Simulation summary

Within r2SCAN with semicore states, a Ga atom (bonded to 4 O at 1.79 to 1.88 Å) in amorphous-phase InGaZnO4 (pristine, quenched model 5) (remark: such values missed their lab check; a learned potential made the glass) is found to have a ⁷¹Ga quadrupole coupling C_Q (eQV_zz/h) of 21.0 MHz. Within RPBE//r2SCAN+rVV10, butanethiol adsorbed on pristine Ru(0001) (1.01 nm² of surface per supercell) (remark: not checked against measurements) is found to have a molecular adsorption energy (negative if bound) of -0.41 eV. C substituting Si at the Σ3 (112)[1-10] symmetric tilt GB in Fm3̄m fluorite CoSi2 (area per solute atom of 1.04 nm²) was studied in r2SCAN (remark: not checked against measurements; may not be fully relaxed; the fracture surfaces are metastable), where its change in ideal work of separation per segregant atom, Rice-Wang thermodynamic model, segregant at its most favourable site on either fracture surface (negative if embrittling) equals -1.49 eV, its ΔW_sep (solute at its lowest-energy fracture-surface site) equals -0.23 J m-2 and its free surface segregation energy E_seg (bulk CoSi2 substitutional reference, solute in its lowest-energy site on either fracture surface, exothermic negative) equals -2.36 eV. A C substitutional on Si adjacent to a Cu interstitial defect in low quartz (silicon(IV) oxide) (charge +2, spin 1/2, about C1 symmetry, nucleus: O with 2 Si at 1.67 to 1.68 Å and 1 Cu at 1.94 Å, 1.94 Å from the atom with the most spin) was studied in r2SCAN on HSE06 geometries (remark: in a test radical the isotropic part was over 25% off the all-electron value), where its Fermi contact hyperfine coupling a_iso of ¹⁷O equals -16.1 MHz and its ¹⁷O dipolar hyperfine coupling T (A∥ = a_iso + 2T) equals -5.34 MHz. Interstitial Zr in diamond cubic Si in Fd-3m (charge 0, spin 1, about C3v symmetry, nucleus: Si with 4 Si at 2.31 to 2.47 Å and 1 Zr at 2.53 Å, 2.53 Å from the atom with the most spin, mean of 3 alike) was studied in r2SCAN on HSE06 geometries (remark: the ground state is unsure; not fully relaxed), where its ∫(ρ↑ − ρ↓) dV over the atom's Voronoi cell equals 0.046 electrons. the Σ33(714)[11-2] symmetric tilt GB in bcc Nb was studied in r2SCAN, where its largest interstitial void radius, measured to the nearest nucleus equals 2.18 Å. Within HISS, an O vacancy with added H near the interface of SiO2 on the polar faces of GaN (interface 1 between GaN (Ga face, (0001)) and amorphous SiO2, 0.7 Å into the SiO2) (remark: one site in one model; includes a wider rearrangement of the stack; not checked against measurements) is found to have a binding energy of H relative to a free H atom (positive if bound), charge state -1 before and after binding of 3.46 eV and a H binding energy E_b (free-atom reference, positive if bound, E_F at the GaN CBM) of 3.46 eV. Within PBEsol, CsCl-type RhMg in Pm-3m, #221 (remark: not checked against measurements) is found to have an electron-phonon coupling constant λ of 0.183, a transport electron-phonon coupling constant λ_tr of 0.197 and a logarithmic mean phonon energy, ω_log of 14.0 meV. Within B3LYP-D4/C-PCM, the third intermediate in the aqueous cleavage of the Si-N bond of Si(NHSiH3)2F-NHSiH3 (a cluster model of silicon nitride) by water (helped by HF) (3 further explicit waters, etchant at 1 mol/L, associative path; at this point: adduct) is found to have a r(Si–N_leaving) of 2.000 Å, a length of the new Si-O bond of 1.688 Å and a bond angle between the newly attached and departing groups of 85 °. Rh(211) with adsorbed NHN was studied in optB88-vdW//rev-vdW-DF2 (remark: the same calculation in rev-vdW-DF2 missed its lab check), where its formation energy w.r.t. NH3(g) + H2(g) equals 0.91 eV. A F substitutional on O adjacent to a Zr monovacancy in HfZrO4 (hafnium zirconate) in Pc, #7 (-3 charge state, polar o-phase, Hf and Zr ordered on alternate (001) planes, O site with O–Zr = 2.04–2.16 Å (×2) and O–Hf = 2.13 Å (×1)) was studied in r2SCAN, where its net Bader charge of one oxygen atom located 2.3 Å from the centre of the defect equals -1.23 e, its net Bader charge of one oxygen atom located 2.6 Å from the centre of the defect equals -1.26 e, its avg. Bader charge (2 O sites, 2.8 Å from defect center) equals -1.25 e, its net Bader charge of one hafnium atom located 2.8 Å from the centre of the defect equals 2.66 e, its net Bader charge of one oxygen atom located 2.9 Å from the centre of the defect equals -1.32 e and its net Bader charge of one zirconium atom located 2.9 Å from the centre of the defect equals 2.67 e. Within transition-state theory on optB88-vdW//r2SCAN+rVV10, HCOOH adsorbed on bare TiN(100) (1.16 nm² cell) (remark: not checked against measurements) is found to have an Arrhenius parameter E_a of molecular desorption at 250 °C of 1.04 eV, a common logarithm of k_des in s⁻¹ for the molecularly adsorbed species leaving intact at 150 °C of 4.7, a common logarithm of k_des in s⁻¹ for the molecularly adsorbed species leaving intact at 250 °C of 7.1, a common logarithm of k_des in s⁻¹ for the molecularly adsorbed species leaving intact at 350 °C of 8.7 and a common logarithm of k_des in s⁻¹ for the molecularly adsorbed species leaving intact at 450 °C of 9.8. BaGe (barium monogermanide) in Cmcm, #63 (relaxed using the r2SCAN functional, c the shortest axis and b the longest) was studied in r2SCAN + Boltzmann transport with a constant mean free path (remark: not checked against measurements), where its Δρ_⊥/ρ_0 (orbital, averaged over three axes, Bλ = 100 T·nm) equals 2.8 %, its Δρ_⊥/ρ_0 (orbital, averaged over three axes, Bλ = 1000 T·nm) equals 140 %, its three-axis-averaged longitudinal orbital magnetoresistance at Bλ = 100 T·nm equals 0.26 % and its three-axis-averaged longitudinal orbital magnetoresistance at Bλ = 1000 T·nm equals 4.3 %. A Mg substitutional on Ge in GeSi3 in P-4m2, #115 (ordered alloy) was studied in r2SCAN (remark: the spin is unsure), where its number of unpaired spins in charge state -1 equals 1, its number of unpaired spins in charge state -2 equals 0.0 and its Mg local moment for q = -1 (PAW sphere) equals 0.02 Bohr magnetons. gaseous RuClBr3 (name: tribromochlororuthenium) was studied in binary-encounter-Bethe (BEB) theory on Hartree-Fock orbitals with an ωB97M-V threshold (remark: not checked against measurements; Hartree-Fock's electronic state may differ from DFT's), where its σ_max (total electron-impact ionization) equals 18.6 Å² and its energy of the electron-impact ionisation cross-section maximum equals 68 eV. Within transition-state theory on ωB97M-V//r2SCAN+rVV10, the reaction GaMe3 → GaMe2* + Me* (GaMe3 = trimethylgallium) on amorphous HfO2 surface bearing 6.7 OH groups per nm² (surface cell area 1.19 nm², p = 10 Pa) (remark: r2SCAN+rVV10 missed its lab check on sticking probabilities; one patch of a glass that a learned potential made; the product can fall back, so it assumes a further step that takes 1 s; with estimated vibrations) is found to have a log10 of the net rate per site in s⁻¹ at 150 °C, ignoring competing reactions of -4.5, a log10 of the net rate per site in s⁻¹ at 250 °C, ignoring competing reactions of -6.5, a log10 of the net rate per site in s⁻¹ at 350 °C, ignoring competing reactions of -7.8 and a log10 of the net rate per site in s⁻¹ at 450 °C, ignoring competing reactions of -8.8.